| Compound | Symmetry | System | Theory | Remark | Result |
|---|---|---|---|---|---|
| IrO<sub>2</sub> | P4<sub>2</sub>/mnm | vacancy-mediated Rh diffusion, at an Ir lattice site with a paired Ir vacancy, rich limits bounded by the pure elements or by spontaneously forming vacancies, no competing compounds included | PBEsol on r²SCAN geometries | the same calculation in r2SCAN missed its lab check; diffusion in real samples may be far faster | Ir-rich activation energy for diffusion via equilibrium vacancies 7.49 eV; O-rich activation energy for diffusion via equilibrium vacancies 4.83 eV |
| (101) surface of α-cristobalite SiO<sub>2</sub> with 4.9 fluorine atoms per square nanometer | - | etch step (*O)3SiF + H(g) → (*O)2SiHF + *O• (H• breaking the Si-O back bond, from the Si side), lateral cell size: 1.63 nm² | RPBE//r²SCAN+rVV10 | not checked against measurements | adsorption energy of the pre-reaction complex (negative if exothermic) 0.08 eV |
| uncovered monoclinic ZrO<sub>2</sub> (-111) | - | ligand transfer O* + COCl2 → O-COCl* + Cl*, which hands Cl to a top Zr atom (originally bonded to 6 O), in-plane supercell area: 1.33 nm2 | rev-vdW-DF2//r²SCAN+rVV10 | not checked against measurements; a lower path may exist | E(TS) − E(adsorbed state) 0.18 eV; saddle-point energy relative to the separated reactants -0.52 eV; barrier height for the reverse reaction 1.98 eV; max_(i<j) (E<sub>j</sub> − E<sub>i</sub>) along the reaction path 0.18 eV |
| Ta-for-Ti substitution at the (131) twin boundary of C54-TiSi<sub>2</sub> | - | solute loading 1.37 atoms nm⁻², a the shortest axis, c the longest | r2SCAN | not checked against measurements; the solute's site lies off the boundary plane | segregation energy from the same sort of site in bulk TiSi<sub>2</sub> (negative if bound) at the most stable site 0.07 eV |
| aqueous cleavage of the Si-O bond of the silicon oxynitride cluster model Si(NH<sub>2</sub>)(OH)<sub>2</sub>-OSiH<sub>3</sub> by OH⁻ with N(CH<sub>3</sub>)<sub>4</sub>⁺ | - | with 3 extra water molecules treated explicitly, 1 mol L⁻¹ preassembled etchant, via an associative pathway | PBE0-D3(BJ)/SMD//B3LYP-D4 | this method missed its lab check | free energy of the pre-reaction complex with respect to the isolated reactants at 25 °C -18.7 kJ/mol; Gibbs energy of activation Δ‡G for TS1 measured from the isolated reactants (formation of the Si-O bond, 25 °C) 40.7 kJ/mol; G<sub>rel</sub> of the 1st intermediate (adduct, T = 25 °C, referenced to separated reactants) 6.3 kJ/mol; relative Gibbs energy of TS2 (hydrogen transfer, 25 °C, separated reactants as zero) 15.0 kJ/mol; G(INT2, adduct) − G(separated reactants) at 25 °C -2.7 kJ/mol; ΔG(INT3, adduct) vs. separated reactants at 25 °C -10.0 kJ/mol |
| Cu | Fm-3m | cleavage through a sheet of Ag on Cu sites in the (111) plane, 18.09 Ag per nm² or 1 per primitive cell of the plane, neutral cell, cut between atomic planes 2.06 Å apart | r²SCAN+rVV10 on r²SCAN geometries | not checked against measurements | change in the work of rigid separation from the pure host value, per silver atom -0.35 eV; rigid-block cohesive strength estimated at the separation of maximum traction in r2SCAN 16.5 GPa; relative change in peak traction compared with the pure crystal, estimated at the r2SCAN peak opening -31.4 % |
| Ge(001) 2×1 surface without co-adsorbates | - | reaction SiH2CH3* → SiH(CH3)* + H* (decomposition of an adsorbed fragment; the group's H moves to a surface Ge atom that is two bonds from its site, and its Si atom bonds to a surface Ge atom that is two bonds from its site) at the two atoms of one dimer (Ge-SiH2CH3 and Ge-H), 2.56 nm² simulation cell | r²SCAN+rVV10 | not checked against measurements | ΔE<sub>rxn</sub> 0.09 eV; reaction energy to the product, at the best site found -0.23 eV |
| amorphous Ga-Zn mixed oxide with a molar Ga-to-Zn ratio of 2:1 | - | Ga atom (bonded to 5 O; to 4 O without the defect; 3.86 Å from the defect) at an O vacancy holding one H (charge +1; as H on metal; the missing O was bonded to 3 Ga; nearest metals Ga at 1.6 Å, Ga at 2.2 Å, Ga at 2.7 Å, Zn at 3.2 Å and Ga at 3.5 Å) | r2SCAN | such values missed their lab check; a learned potential made the glass | gallium-71 quadrupolar coupling C_Q -8.8 MHz; η<sub>Q</sub> 0.84 |
| amorphous Ga2O3 | - | O atom (neighbours Ga at 1.77 Å (which has 4 O), Ga at 1.78 Å (4 O); 1.89 Å from the defect) at an O vacancy (charge +2; the missing O was bonded to 3 Ga; nearest metals Ga at 2.4 Å, Ga at 2.7 Å, Ga at 2.8 Å, Ga at 3.0 Å and Ga at 3.0 Å) | LAK on r²SCAN geometries | such values missed their lab check; a learned potential made the glass | ¹⁷O quadrupole coupling constant (C_Q) -5.34 MHz; η<sub>Q</sub> 0.46 |
| P-doped InGaZnO<sub>4</sub> (R3m, 11.1% of In sites substituted, 1.4×10²¹ cm⁻³) | - | host crystal with unmixed Ga and Zn layers at its undoped r2SCAN lattice constants, regularly spaced neutral dopants on sites with mirror symmetry only, without spin-orbit effects | r2SCAN | not checked against measurements; another form is close in energy, and other methods may prefer it | folding-corrected conduction band slope dE/dk relative to the undoped band's, at the energy one electron per dopant would fill up to 0.92; spectral weight of the unfolded conduction band at the level corresponding to one electron per dopant 85 %; P contribution to the conduction band at the energy reached by filling it with one electron per dopant 2.1 %; projection of the pristine host conduction band onto the atom the dopant replaces, at the Fermi energy assuming one electron per dopant 3.0 % |
| fluorinated rutile GeO2(110), with 5.6 terminal F and 5.6 bridging F per nm² | - | recoil ejection of Ge from the surface, kick along the outward normal to the Ge atom, which has 4 Ge-O and 2 Ge-F bonds to the surface and lies 1.96 Å below the highest atom, 1.07 nm² cell at 0 K, one trajectory after a recoil of 17.16 eV, the departing fragment being the kicked atoms with any ligands that hung on them, less any that have broken away | r²SCAN molecular dynamics | - | restoring (binding) force on the ejecting fragment at 8.17 fs 11.07 eV/Å; restoring (binding) force on the ejecting fragment at 18.05 fs 8.32 eV/Å; restoring (binding) force on the ejecting fragment at 30.18 fs 2.63 eV/Å; restoring (binding) force on the ejecting fragment at 42.24 fs 2.25 eV/Å; restoring (binding) force on the ejecting fragment at 58.76 fs 1.71 eV/Å; restoring (binding) force on the ejecting fragment at 76.75 fs 0.27 eV/Å |
| Nb<sub>2</sub>N | P-31m | vacancy-mediated Au diffusion, substitutional on the Nb site, paired with V_Nb | RPBE on r²SCAN geometries | not checked against measurements | impurity–vacancy binding energy (positive if attractive) 0.57 eV |
| ordered AlSb<sub>0.75</sub>As<sub>0.25</sub> | P-43m | Mn-for-Al substitution (Mn<sub>Al</sub>), ordered phase of the alloy | r²SCAN+rVV10 | - | unpaired-electron count n<sub>unp</sub> at a net charge of 0 4; unpaired-electron count n<sub>unp</sub> at a net charge of -1 5; local magnetic moment on the Mn atom in charge state 0, within its PAW sphere 4.10 Bohr magnetons; local magnetic moment on the Mn atom in charge state -1, within its PAW sphere 4.27 Bohr magnetons |
| S-covered 4H-SiC(11-20) (bare starting surface, 3.7 S nm⁻²) | - | removal of one surface atom as CS2(g), in-plane supercell area: 1.07 nm2 | rev-vdW-DF2//r²SCAN+rVV10 | not checked against measurements; an upper bound | removal energy of the most easily removed site found, with surface species providing any ligands 5.33 eV |
| polar orthorhombic (Pca21) Hf0.25Zr0.75O2 with Sr on 3.12% of the cation sites and compensating vacancies on 1.56% of the O sites | - | stress-free, one quasi-random Zr24Hf7SrO63 cell, uniform polarization reversal through the tetragonal structure | HSE06 on r²SCAN+rVV10 geometries | - | theoretical band-gap energy (at the transition state) 5.35 eV |
| N<sub>2</sub>H<sub>4</sub>(a) + I(a) → NH<sub>2</sub>NH(a) + HI(a) on an ε-TaN(10-11) slab terminated by N atoms | - | - | harmonic transition-state theory on optB88-vdW//rev-vdW-DF2 | the same calculation in rev-vdW-DF2 missed its lab check on barriers | common logarithm of the rate constant of the forward reaction in s⁻¹ per site, at 200 °C and unit coverages -2.2; common logarithm of the rate constant of the forward reaction in s⁻¹ per site, at 300 °C and unit coverages 0.5; common logarithm of the rate constant of the forward reaction in s⁻¹ per site, at 400 °C and unit coverages 2.4; log10(k<sub>rev</sub>/s⁻¹) at 300 °C, per site at unit coverages 8.1 |